Calculated properties

RPBE//rev-vdW-DF2 predicts that the reaction Rh(CH3C(O)CC(CH3)O)(acac)2* → Rh(acac)2* + CH3C(O)CC(CH3)O* on Al/Rh-terminated RhAl(110) (acac: acetylacetonate) (remark: the surface itself rearranges; close to its periodic image, so may depend on the cell's size; the barrier may be too low, as DFT didn't follow the whole path; the barrier may be far too high, as the path may not begin at the reactant's lowest pose; the saddle is mainly another motion than the bond's breaking) has an intrinsic activation energy of the surface step, from the adsorbed reactant of 0.11 eV.
harmonic transition-state theory on optB88-vdW//rev-vdW-DF2 predicts that the reaction Mo((CH3)3CNH)((CH3)3CN)(NH3)* → Mo((CH3)3CN)2(NH3)* + H* on Mo/N-terminated β-Mo2N(001) (remark: the same calculation in rev-vdW-DF2 missed its lab check on barriers; the program warned about an electronic state; the barrier may be too low, as DFT didn't follow the whole path) has a log10(kf/s⁻¹) at 200 °C of 3.2, a log10(kf/s⁻¹) at 300 °C of 4.9, a log10(kf/s⁻¹) at 400 °C of 6.2 and a log10 of the reverse reaction rate per site in s⁻¹ at unit coverages and 300 °C of 1.8.
ωB97X-D3(BJ) gives the transition state of the gas-phase reaction Ru(cymene) + Si(OH)(NH2)3 → RuH(OSi(NH2)3)(cymene) (triplet path; second reactant: a molecular model of a silanol on nitride; surface modeled: silicon nitride; cymene: p-cymene) (remark: another of the model's groups binds in the highest saddle, which may lie too low) an imaginary frequency magnitude of 733 cm-1, a Ru···N separation in the additional bonding contact between the reactants of 2.16 Å, a Mayer bond order of the additional Ru–N bond between the two reactants of 0.44, a Σq_Hirshfeld (atoms of reactant 1) of 0.30 e and a total spin population on the atoms of the first reactant of 1.50.
optB88-vdW//rev-vdW-DF2 predicts that the SiF adlayer on the Si-terminated ZrSi2(021) surface (c < a < b) (0.92 nm² cell) (remark: not checked against measurements) has an integral formation energy per adsorbate at 1.1 nm⁻² coverage, vs. HF(g), SiH4(g) and H2(g) of -1.85 eV, an integral formation energy per adsorbate at 4.4 nm⁻² coverage, vs. HF(g), SiH4(g) and H2(g) of -1.47 eV, an integral formation energy per adsorbate at 6.6 nm⁻² coverage, vs. HF(g), SiH4(g) and H2(g) of -1.37 eV, an integral formation energy per adsorbate at 8.7 nm⁻² coverage, vs. HF(g), SiH4(g) and H2(g) of -1.35 eV, an integral formation energy per adsorbate at 10.9 nm⁻² coverage, vs. HF(g), SiH4(g) and H2(g) of -1.30 eV and an integral formation energy per adsorbate at 14.2 nm⁻² coverage, vs. HF(g), SiH4(g) and H2(g) of -0.97 eV.